Crystal; System; Theory; Remark; Longitudinal surface stress along the 7.25 Å edge of the surface cell (negative if compressive) [N/m]; Surface stress ⊥ 7.25 Å cell edge (+ tensile, − compressive) [N/m]; Magnitude of the shear component of the surface stress along the 7.25 Å axis [N/m]
free-standing (211) slab of antipolar orthorhombic (Pbca) HfO2 with 5 cation layers; (a, b, c) = (10.0, 5.2, 5.0) Å for indexing, 2:1 F-for-O exchange on both faces, 4 O replaced per face per 89 Å² cell; r2SCAN+rVV10; not checked against measurements; 3.02; 1.56; 1.06